The (211) face of cubic hafnia in Fm-3m, No. 225 (top layer O (out of HfO$_{2}$), then HfO (out of HfO$_{2}$) and HfO$_{2}$, from the bulk band edges) was studied in r²SCAN, where its VBM depth below vacuum equals 7.6 eV.
Within HSE06, Pt$_\text{i}$ migration in wurtzite aluminum nitride in P6$_{3}$mc, No. 186 (q = 0) is found to have a ΔE$_{m}$ for migration in the (0 0 1) plane of 1.27 eV.